M-type GdTaO4 was studied in DFT-HSE06, where its calculated largest Eg near the Fermi energy equals 5.486 eV, its calculated energy of the lowest unoccupied state relative to the highest occupied state equals 5.486 eV and its highest spin moment of any atom equals 6.843 μ_B.
CsK2I2Br (space group Cmmm) was studied in HSEsol (remark: doubtful), where its hole effective mass mh* harmonically averaged over directions equals 1.023 m₀.
Within DFT-r2SCAN, Cd substituting for Sn in Ta3Sn (space group Pm-3n) (1 in 8) is found to have a unit-cell edge length a of 5.292 angstrom, an average distance from the dopant site to its 12 nearest neighbors of 2.971 angstrom and a relative change in mean atomic volume of -0.050 %.
Within DFT-r2SCAN, Al substituting for Si in Ti2SiGe3 (space group C222) (1 in 6) is found to have a unit-cell edge length a of 4.980 angstrom, a length of lattice vector b of 8.529 angstrom, a c of 8.728 angstrom, an average distance from the dopant site to its 10 nearest neighbors of 2.769 angstrom and a relative change in mean atomic volume of 0.608 %.
the Ba-Sr-La-In compound BaSr2LaIn4 (space group I4/mmm) was studied in WC, where its density of electronic states g(E) within roughly 0.4 eV on either side of the Fermi level equals 0.657 states/eV per atom.
BaPbFeNbO6 (space group F-43m) was studied in SCAN0, where its calculated bandgap energy equals 4.00 eV.
Within HSEsol, the (0001) face of magnesium vanadium oxide (Mg3V2O8) (space group R-3m) (9.1 Å film) is found to have a calculated bandgap energy of 2.96 eV. When bulk Mg3V2O8 (Cmce) is measured, the optical gap is 3.85 eV (fundamental absorption boundary, optical absorption).
Within DFT-HSE06, Sb substituting for Te in NbMoSe3Te (space group P-3m1) (1 in 6) is found to have a density of electronic states g(E) within roughly 0.4 eV on either side of the Fermi level of 0.344 states/eV per atom.
Within DFT-PBEsol, the Ti-Pt-Al compound TiPt2Al (space group P4/mmm) is found to have a compression modulus of 211 GPa.
Within rev-vdW-DF2, a neutral vacancy on the Ir sublattice (5-fold site) in La-Ir-Pt-Sn compound La2Ir3PtSn4 (space group P-4m2) (30-atom cell) is found to have a density of electronic states g(E) within roughly 0.4 eV on either side of the Fermi level of 0.664 states/eV per atom.
An Ag atom occupying an In lattice site (next to 4 Au, 3 Sb and 3 Sn) in gold indium tin antimonide (Au4In3SnSb4) (space group Cm) (1 in 9) was studied in DFT-r2SCAN, where its density of electronic states g(E) within roughly 0.4 eV on either side of the Fermi level equals 0.340 states/eV per atom.
Within r2SCAN+D4, the (100) face of sodium indium bromide (Na4InBr5) (space group I4/m) (14.4 Å film) is found to have an E_vac − E_CBM of 1.82 eV.
Within DFT-r2SCAN, the (001) face of Ti-Nb-Mo compound TiNb5Mo6 (space group Immm) (13.5 Å film) is found to have an electron work function of 4.58 eV.
Within rev-vdW-DF2, the La-Sc-Al compound LaSc5Al4 (space group P4/mmm) (remark: doubtful: it includes the strain energy of another functional's geometry) is found to have an E_f of -0.38 eV atom⁻¹.
Within HSEsol, the (010) face of LaYFe2CGe2 (space group Cm) (6.0 Å film) is found to have a density of electronic states g(E) within roughly 0.2 eV on either side of the Fermi level of 0.343 states/eV per atom, a spin polarisation of the electronic states near the Fermi level of 33.07 % and a highest spin moment of any atom of 2.328 μ_B.
Within DFT-PBEsol, the (100) surface of ScFeSi (space group P4/nmm) (5.8 Å film) is found to have a surface energy γ of 2.25 J/m².
A neutral vacancy on the Mg sublattice (12-fold site) in magnesium palladium arsenide (MgPd4As2) (space group P1) (28-atom cell, from the pure elements) was studied in DFT-PBEsol, where its energy of formation equals 2.00 eV.
Within DFT-r2SCAN, the Li-Sc-Ni compound LiSc2Ni (space group P4/mmm) is found to have a density of electronic states g(E) within roughly 0.4 eV on either side of the Fermi level of 0.757 states/eV per atom.
indium aluminum nitride (InAl7N8) (space group Cm) was studied in DFT-r2SCAN, where its unit-cell edge length a equals 10.17 angstrom, its length of lattice vector b equals 6.314 angstrom and its c equals 7.463 angstrom.
The (100) surface of Fe2ZrSi2 (space group I4/mmm) (3.8 Å film) was studied in DFT-r2SCAN (remark: doubtful), where its electron work function equals 4.62 eV.
Within DFT-HSE06, a neutral Y antisite on the In site (site 3 of 3) in yttrium scandium indium nitride (Y2Sc3In3N8) (space group P-4m2) (32-atom cell, from the pure elements) is found to have an energy of formation of -4.30 eV.
Within DFT-HSE06, a Mo atom occupying a Ti lattice site in titanium selenide (Ti3Se4) (space group P6_3/m) (1 in 12) (remark: doubtful: the average over energy may be far from the value at the Fermi level itself, and can even change the other way) is found to have a density of electronic states g(E) within roughly 0.4 eV on either side of the Fermi level of 0.385 states/eV per atom.
Within DFT-r2SCAN, iridium platinum antimonide (IrPt3Sb8) (space group R-3) is found to have a unit-cell edge length a of 9.162 angstrom and a c of 11.28 angstrom.
Within rVV10, the (100) face of Mg5Se4Te (space group I-4m2) (8.6 Å film) is found to have an E_vac − E_CBM of 3.72 eV.
An Ag atom occupying a Ge lattice site in K2MnGeF6 (space group R-3) (1 in 4) was studied in DFT-PBEsol, where its calculated largest Eg near the Fermi energy equals 1.569 eV.
the Ta-Nb compound Ta10Nb3 (space group P-1) was studied in PET-OMat-S (machine-learned potential), where its E_f equals 0.00 eV atom⁻¹.
the Nb-W-Co compound NbWCo6 (space group Pmm2) was studied in DFT-r2SCAN, where its calculated bandgap energy equals 0.00 eV.
Within optB88-vdW, a neutral vacancy on the Na sublattice (site 1 of 4) in sodium iron oxide (Na4FeO3) (space group Cc) (32-atom cell) is found to have a total spin moment ms of the cell of 15 μ_B and a highest spin moment of any atom of 3.279 μ_B.
The (101) face of Nb-V-Mn compound NbV4Mn5 (space group P4/mmm) (5.6 Å film) was studied in HSEsol, where its electron work function equals 3.97 eV.
Within r2SCAN+SOC, a neutral vacancy on the S sublattice (next to 1 Ga and 3 In) in indium gallium sulfide (In5GaS8) (space group I-4) (28-atom cell) is found to have a density of electronic states g(E) within roughly 0.4 eV on either side of the Fermi level of 0.162 states/eV per atom.
cadmium zinc oxide (CdZn2O3) (space group Cmc2_1) was studied in DFT-r2SCAN, where its average electron effective mass equals 0.14 m₀.
Within DFT-PBEsol, a Bi atom occupying a Si lattice site in niobium silicide (Nb3Si2) (space group P4/mbm) (1 in 12) is found to have a substitution energy E_sub of 3.79 eV.